When an Al–P defect pair (Al_{Si}–P_{Si}) in 3C-SiC (3C polytype, charge 0, Cs symmetry, atom: the defect's P, with 4 C as neighbours) is calculated with r2SCAN, the single-atom (Einstein) wavenumber (stiffest axis, with all other atoms held) is 537 cm-1, the single-atom (Einstein) wavenumber (middle axis, with all other atoms held) is 510 cm-1 and the single-atom (Einstein) wavenumber (softest axis, with all other atoms held) is 507 cm-1. When interstitial H in amorphous In-Sn-Zn oxide (In:Sn:Zn = 3:1:2) (charge +1, as a hydroxyl whose O is bonded to Sn at 2.16 Å, In at 2.24 Å, In at 2.48 Å, with the next O 2.03 Å from H) is calculated with r2SCAN (remark: a learned potential made the glass; this method's wavenumbers just missed their lab check), the harmonic O-H stretch wavenumber is 3531 cm-1, the O-H bond length is 0.977 Å and the Bader charge of H is 0.61 e. When an In atom (bonded to 6 O; 3.57 Å from the defect) at an O vacancy holding two H (charge 0; as two H on metals; the missing O was bonded to 3 In and 1 Ga; nearest metals In at 2.1 Å, Ga at 2.2 Å, In at 2.3 Å, In at 2.4 Å and In at 3.3 Å) in In-Ga-O in the amorphous phase (In:Ga at. ratio 3:1) is calculated with r2SCAN (remark: not checked against measurements; a learned potential made the glass; with the core hole its sign may differ), the initial-state In 1s binding-energy shift (relative to its element's mean in the defect-free film) is 0.10 eV and the initial-state In 1s binding-energy shift (relative to the same atom without the defect) is 0.07 eV. When an In atom (bonded to 5 O at 2.14 to 2.33 Å and 1 In at 2.88 Å; 3.9 Å from the defect's centre; 1.3 Å into the bixbyite In2O3 from the interface) at an O vacancy with 2 N in place of 2 O beside it (charge +4; 0.9 Å into the amorphous Al2O3 from the interface) in a stack of amorphous Al2O3 on cubic bixbyite In2O3(001) is calculated with HSE06 ΔSCF (remark: atoms' shifts narrowly missed their lab check; one small model of the interface; includes a wider rearrangement of the stack; atoms move off their sites), the core-level In 3d binding-energy shift (relative to the same atom without the defect) is 1.29 eV. We ran DD-r²SCAN on Pt on C's site in C (space group Fd-3m) (net spin 0 μB at charge +2 and 1 μB at charge +1) and found that its transition level above valence band (+2/+1) is 1.29 eV and its transition level below conduction band (+2/+1) is 4.29 eV. When Ti substituting for Co at the coincidence interface of Si-terminated CoSi2(111) with N-terminated WC-type TaN(0001) (one solute atom per 0.86 nm², matched at 7:12 surface cells, rotated by 10.9°, TaN strained by -2.2% and -2.2%) is calculated with RPBE (remark: the same calculation in r2SCAN missed its lab check; an idealized interface, with no sites tried inside the TaN; a lower structure may exist; the clean interface may be only metastable; the conductor would break within itself first; the fracture surfaces are metastable), the Rice-Wang change in the work of separation per solute atom (negative if embrittling) (solute on the TaN fracture surface) is -0.75 eV. We ran LC-ωPBE-D3(BJ)/SMD//B3LYP-D4 on silicon–fluorine bond scission in Si(OH)3-F on reaction with OH⁻ under aqueous conditions (6 additional explicit water molecules, 1 M etchant, associative mechanism) (remark: this method missed its lab check) and found that its Gibbs energy barrier at 25 °C (largest rise from the reactants or any minimum reached first) is 61.5 kJ/mol and its log10 of the Eyring rate per bond in s⁻¹ (25 °C, 1 mol/L of etchant) is 2.0. When an interstitial Ni atom in a-SiOₓ (x = 1.75) (mean over the most stable site of each cell) is calculated with r2SCAN (remark: not checked against measurements; the glass is a bond-switching model; charge or spin leaves the guest in some cells; an electronic state is unsure; inside a band), the transition level above valence band (+3/+2) is -0.93 eV. We ran HSE06 on r²SCAN geometries on a Ga atom (bonded to 4 O; 2.96 Å from the defect) at interstitial H (charge -1; as a hydroxyl; nearest metals Ga at 2.5 Å, Zn at 2.6 Å, Ga at 2.7 Å, Zn at 2.7 Å and Zn at 2.9 Å) in Ga-Zn-O in the amorphous phase (Ga:Zn at. ratio 2:1) (remark: such values missed their lab check; a learned potential made the glass; metals trap two of the electrons; includes a lasting rearrangement of the glass) and found that its quadrupole coupling C_Q of ⁷¹Ga is 21.8 MHz. When a Be–P defect pair (Be_{In}–P_{In}) in InP (charge -1, Cs symmetry, local vibrational mode: the 13th highest of 13 found about its light atoms, mainly a stretch of P-P, in a phonon gap) is calculated with r2SCAN (remark: further local modes may be missing; the cell may be too small), the share of the mode's kinetic energy (on the defect's P) is 0.30, the share of the mode's kinetic energy (on a P 2.24 Å from the defect's Be) is 0.17, the share of the mode's kinetic energy (on a P 2.90 Å from the defect's P) is 0.14, the share of the mode's kinetic energy (on a P 2.32 Å from the defect's P, the higher in share of 2 such) is 0.03, the share of the mode's kinetic energy (on a P 2.32 Å from the defect's P, the lower in share of 2 such) is 0.03 and the angle of the motion from a ⟨111⟩ direction (for the defect's P) is 20 degrees. When the aqueous cleavage of the Ti-N bond of Ti(OOH)(OH)2-NHTi(OH)3 (a cluster model of titanium nitride in peroxide) by HF2⁻ (3 extra explicit H2O, [etchant] = 1 M, incoming ligand coordinates to the metal first) is calculated with ωB97M-V/C-PCM//B3LYP-D4 (remark: this method missed its lab check; the change with temperature is unreliable; a structure keeps a stray imaginary mode; rough, as its top isn't a saddle; the metal has fewer neighbors than in many solids, so may react far more easily than its film; the metal may hold too few waters; ωB97M-V's barriers on metals are below measured ones; forms with a further bridge, which can be much lower, were left out), the log10 of the Eyring rate per bond in s⁻¹ (80 °C, 1 mol/L of etchant) is 10.4. When an O vacancy with added N near the interface of nitrided SiO2 on the polar faces of 4H-SiC (0.9 Å into the amorphous SiO2 from interface 1, the Si face, (0001), of 4H-SiC against nitrided SiO2) is calculated with HSE06 (remark: one site in one model), the net spin moment (charge state 0) is 1 μB, the length of the N atom's shortest bond, to Si (charge state 0) is 1.719 Å, the intrinsic atomic orbital (IAO) charge of the N atom (charge state 0) is -0.77 e and the largest Hirshfeld spin of one atom, on N (charge state 0) is 0.72 μB. We ran r²SCAN on r²SCAN+rVV10 geometries on the reaction Si-O + NH3 → Si-NH2 + H-O of one molecule with one Si-O bond in densified form of amorphous SiO2 (one typical bond, r = 1.62 Å, θ(Si–O–Si) = 137°, nearest neighbors of attacked Si: 4 O, of leaving O: 2 Si) (remark: the same calculation in r2SCAN+rVV10 missed its lab check on reaction energies; the glass is a bond-switching model; other bonds change too; the attacked bond doesn't fully break) and found that its reaction energy (from the free gas and the empty glass, negative if favourable) is 1.72 eV. When detachment of CH3N(CH2)CH2CH(CH3)O from the Ni adatom of Ni(CH3N(CH2)CH2CH(CH3)O)* on Ni(111), with CH3N(CH2)CH2CH(CH3)O remaining on the surface is calculated with optB88-vdW//rev-vdW-DF2 (remark: the same calculation in rev-vdW-DF2 missed its lab check; DFT didn't follow the whole path), the activation barrier from the adsorbed reactant is 0.71 eV. We ran transition-state theory with Eckart tunneling on PBE0-D3(BJ)//ωB97X-D3(BJ) on the gas-phase protolysis Sc(acac)3 + HCl → Sc(acac)2Cl + Hacac (Hacac: acetylacetone (enol), acac: acetylacetonate) (remark: the same calculation in ωB97M-V missed its lab check on rates) and found that its log10 of the rate constant in cm³ molecule⁻¹ s⁻¹ (100 °C, high-pressure limit) is -14.6, its log10 of the rate constant in cm³ molecule⁻¹ s⁻¹ (200 °C, high-pressure limit) is -14.6, its log10 of the rate constant in cm³ molecule⁻¹ s⁻¹ (300 °C, high-pressure limit) is -14.5 and its log10 of the rate constant in cm³ molecule⁻¹ s⁻¹ (400 °C, high-pressure limit) is -14.4. When a cluster of 6 Pd atoms on W(110) precovered with 0.5 ML of O at threefold sites in a (2×1) pattern (most favorable adsorption geometry found, cluster unreacted with the surface) is calculated with r²SCAN+rVV10 (remark: this method missed its lab check; a larger cell may hold a lower, longer shape; rests on an intact structure that is metastable against reacting with the surface; the flat form isn't level), the energy to detach one atom as an isolated adatom is 0.10 eV, the energy to split into adsorbed clusters of 4 and 2 atoms is -0.30 eV and the energy to split into adsorbed clusters of 3 and 3 atoms is -2.05 eV. We ran TASK on r²SCAN geometries on C-doped BAs (F-43m, 6.25% of As sites substituted, 2.3×10²¹ cm⁻³) (non-SOC calculation, ordered array of neutral impurities, host at its undoped r2SCAN lattice constants) (remark: not checked against measurements) and found that its band velocity relative to the undoped band's (corrected for the array's band folding, at the Fermi surface) is 0.98, its spectral weight kept by the unfolded band (at the Fermi surface) is 95 %, its share of the band on C (at the Fermi surface) is 2.9 % and its share of the band on the replaced atom before doping (at the Fermi surface) is 3.6 %. We ran PBEsol ΔSCF on r²SCAN geometries on a Ba–Nb defect pair (Ba_{Hf}–Nb_{Hf}) in monoclinic HfO2 (space group P2_1/c) (charge -1, atom: Nb with 7 O at 1.87 to 2.37 Å, part of the defect) (remark: such values missed their lab check, which had only other elements) and found that its core-level Nb 3d binding-energy shift (relative to Nb on Hf's site at charge +1) is -0.72 eV. When interstitial Ag diffusion in rhombohedral LaAlO3 (space group R-3c) (path: the lowest for long-range travel, charge +1) is calculated with PBEsol (remark: rough, as the host's stress is far from linear; a rival form or path lies close; not checked against measurements), the migration volume (positive if pressure raises the barrier) is 4.8 Å³, the slope of the migration barrier with tensile biaxial strain in the (001) plane is -33 meV/%, the slope of the migration barrier with tensile strain under uniaxial stress along [100] (minimum over orientations) is -137 meV/% and the slope of the migration barrier with tensile strain under uniaxial stress along [100] (maximum over orientations) is 72 meV/%. When an isolated slab of 5 cation layers cleaved from bulk Fm-3m fluorite CeO2 parallel to (111) (biaxial strain ε = +2%, bare surfaces) is calculated with r²SCAN+rVV10 (remark: not checked against measurements), the mean bond length of O bound to 3 cations (at the surface) is 2.37 Å, the mean Bader charge of O bound to 3 cations (at the surface) is -1.19 e, the mean bond length of O bound to 4 cations (at the surface) is 2.36 Å and the mean Bader charge of O bound to 4 cations (at the surface) is -1.17 e. We ran rev-vdW-DF2 on parallel-stacked bilayer WSi2N4 (AbBcBbA BcCaCcB) (strain: -4% biaxial, stacking order: bottom → top, anions: uppercase) (remark: not checked against measurements) and found that its interlayer spacing between the facing atomic planes is 2.993 Å, its electrostatic potential step (vacuum above minus below) is 87.4 mV, its interlayer shear mode of rigid layers is 13.0 cm-1, its interlayer breathing mode of rigid layers is 27.0 cm-1 and its mean electrostatic potential at the upper layer's atoms minus the lower's is 84.9 mV. When trimethylchlorosilane adsorbed on clean TiC(100) (0.82 intact molecules per nm²) is calculated with vdW-DF2 (remark: the same calculation in r2SCAN+rVV10 missed its lab check; at best metastable, as a reacted form is lower in r2SCAN+rVV10), the adsorption energy (negative if bound) is -0.48 eV. When an As–Zn defect pair (As_{N}–Zn_{Ga}) in GaN (charge-state-specific ground-state geometry) is calculated with DD-r²SCAN (remark: not checked against measurements), the relaxation volume (charge -1, Fermi level at the valence band top) is 18.0 Å³, the relaxation volume (charge -1, Fermi level at the conduction band bottom) is 12.0 Å³, the slope of the formation energy with tensile biaxial strain in the (001) plane (charge -1, Fermi level at the valence band top) is -315 meV/%, the slope of the formation energy with tensile strain under uniaxial stress along [100] (charge -1, Fermi level at the valence band top, minimum over orientations) is -110 meV/% and the slope of the formation energy with tensile strain under uniaxial stress along [100] (charge -1, Fermi level at the valence band top, maximum over orientations) is -104 meV/%. When the reaction Mg(SCH3)* + F* → Mg vacancy + MgF(SCH3)(g) at a top Mg atom (originally bonded to 5 F) on MgF2(110) (1.58 nm² cell) is calculated with rev-vdW-DF2//r²SCAN+rVV10 (remark: not checked against measurements), the desorption energy of the etch product is 4.82 eV.